{"formula": "Σ25 (430)[001] symmetric tilt grain boundary in rock-salt TiN", "xc": "PBEsol + Landauer transport", "remark": "the same calculation in r2SCAN missed its lab check on pure metals' clean boundaries", "RA [fΩ m²]": 0.744, "mean electron reflectivity [%]": 48.2, "Landauer G/A [×10¹⁵ S/m²]": 0.6479}
{"formula": "asymmetric 27.8° grain boundary (2 -8 7)/(-10 4 1) (Σ13) in fcc Rh", "xc": "PBEsol + Landauer transport", "remark": "the same calculation in r2SCAN missed its lab check", "RA [fΩ m²]": 0.382, "electron reflection coefficient R (mean), (2 -8 7) side incidence [%]": 46.2, "electron reflection coefficient R (mean), (-10 4 1) side incidence [%]": 47.6, "Landauer G/A [×10¹⁵ S/m²]": 1.230}
{"formula": "Σ3 (111)[1-10] symmetric tilt grain boundary in bcc Mo", "xc": "r²SCAN + Landauer transport", "remark": "this method missed its lab check", "RA [fΩ m²]": 0.785, "mean electron reflectivity [%]": 48.7, "Landauer G/A [×10¹⁵ S/m²]": 0.6212}
{"formula": "(30-32) twin boundary in WC-type WC", "xc": "PBEsol with spin–orbit coupling + Landauer transport", "remark": "the same calculation in r2SCAN missed its lab check on pure metals' clean boundaries", "RA [fΩ m²]": 9.11, "mean electron reflectivity [%]": 71.7, "Landauer G/A [×10¹⁵ S/m²]": 0.07874}
{"formula": "Σ67 (337)[1-10] symmetric tilt grain boundary in rock-salt TiC", "xc": "LAK + Landauer transport", "remark": "the same calculation in r2SCAN missed its lab check on pure metals' clean boundaries", "RA [fΩ m²]": 25.8, "mean electron reflectivity [%]": 89.5, "Landauer G/A [×10¹⁵ S/m²]": 0.03472}
{"formula": "(10-11)[1-210] symmetric tilt grain boundary of hcp Ti", "xc": "r²SCAN + Landauer transport", "remark": "this method missed its lab check", "RA [fΩ m²]": 1.92, "mean electron reflectivity [%]": 54.2, "Landauer G/A [×10¹⁵ S/m²]": 0.2830}
{"formula": "C11b-WSi2(110)/B1-TiN(111) (7 atomic planes, N-terminated)/C11b-WSi2(110) stack", "case": "bottom/middle/top, surface cell ratio 3:7:3, ε_max = 1%, in-plane rotation of close-packed rows between adjacent crystals 19° (lower interface), 19° (upper interface)", "xc": "r²SCAN + Landauer transport", "remark": "this method missed its lab check on sharp joins of pure metals; an idealized interface; sensitive to the cell, as the crystal has few channels", "RA [fΩ m²]": 11.3, "mean electron reflectivity [%]": 59.9, "Landauer G/A [×10¹⁵ S/m²]": 0.05312}
{"formula": "hcp Ru(0001) / C11b MoSi2(110) junction", "case": "bottom-up layer order, 3:1 surface-cell ratio, up to 1.9% applied strain, close-packed rows parallel", "xc": "PBEsol + Landauer transport", "remark": "the same calculation in r2SCAN missed its lab check on sharp joins of pure metals; an idealized interface; sensitive to the cell, as the crystal has few channels", "RA [fΩ m²]": 15.3, "mean electron reflectivity seen from the lower Ru [%]": 97.0, "averaged electron reflection probability from the overlying MoSi2 side [%]": 58.7, "Landauer G/A [×10¹⁵ S/m²]": 0.05104}